DFT results

With r2SCAN+rVV10, quasi-harmonic to first order, we obtain for SbTe [P-3m1] an average linear thermal expansion coefficient from 300 to 1000 K calculated with r2SCAN of 15.1 ppm/°C, a thermal pressure coefficient αK_T at 300 K calculated with r²SCAN of 1.33 MPa/K, an average Grüneisen parameter at 300 K (r2SCAN) of 1.06 and an average linear thermal expansion coefficient at 300 K (dispersion-corrected r2SCAN) of 15.15 ppm/°C.

With r2SCAN+rVV10, we obtain for Ag2InGaTe2Se2 [C2] a V/N of 28.9 Å³ per atom.

Calculations on CuPdO2 [Pmmm] with DFT-r2SCAN yield a bulk modulus B_0 of 174 GPa.

With Meep, on PBEsol, we obtain for La3MgN [Pm-3m] (gap: HSE06, wavelength: 365, period: 100, width: 30, height: 150) a 365 nm extinction ratio as a wire-grid polarizer of 15.3 dB and a wire grid polarizer transmission (365 nm) of 62 %.

Calculations on K4(C4H4O6)2·H2O [C2] with r2SCAN+rVV10 yield a bulk modulus B_0 of 29 GPa.

With r2SCAN+DMFT at 600 K, paramagnetic, we obtain for VS3 [P2_1/m] (double counting: following, kelvin: 600) a paramagnetic DMFT band gap of 0.0 eV, a largest long-lived local moment of the paramagnet along a single axis from dynamical mean-field theory of 0.96 Bohr magnetons and a largest equal-time local moment along one axis in DMFT of 1.86 Bohr magnetons.

Calculations on cubic perovskite BaNbO3 with anisotropic Eliashberg theory in r2SCAN yield a Tc within anisotropic Migdal-Eliashberg theory at the r2SCAN level of 0.0 K.

Calculations on Zn4OTe3 [P-43m] (start: HSE06) with GW (G₀W₀@HSE06) yield a theoretical energy band gap of 0.83 eV.

Calculations on stillwellite-type strontium borophosphate with DFT-r2SCAN yield a modulus of rigidity of 60 GPa and an E-modulus of 149 GPa.

With r2SCAN+rVV10, we obtain for Ti8Nb [I4/mmm] a net magnetic moment μ of 0.00 μ_B/atom.

With DFT-r2SCAN, we obtain for the Na2Se2O7 (100) surface [P-1] an ionization potential (IP) of 7.98 eV.

Calculations on Cu2CdSnTeSe3 [Cm] with DFT-HSE06 yield a heat of formation of -0.45 eV per atom.

With DFT-r2SCAN, we obtain for CaGa9ZrO15(BO3) [P63/m] a modulus of rigidity of 90 GPa and an E-modulus of 236 GPa.

Calculations on Sr3Al2N4 [Pnna] with DFT-HSE06 yield a V/N of 15.6 Å³ per atom.

Calculations on palmierite-type barium orthovanadate with DFT-r2SCAN yield a heat of formation of -3.16 eV per atom.

With r2SCAN, harmonic, we obtain for Na2ZnBr4 [Pnma] a minimum optical phonon frequency at q = 0 (r2SCAN, imaginary given as negative) of 24 cm^-1, a highest q = 0 phonon frequency from the analytic part of the r2SCAN dynamical matrix of 230 cm^-1, a r2SCAN frequency of the softest cell-doubling mode (imaginary shown as negative) of 15 cm^-1, a r2SCAN most negative phonon frequency (0 if no imaginary modes) of 0 cm^-1, a highest frequency in the r²SCAN phonon dispersion of 245 cm^-1 and a centre of gravity of the r²SCAN vibrational density of states of 114 cm^-1.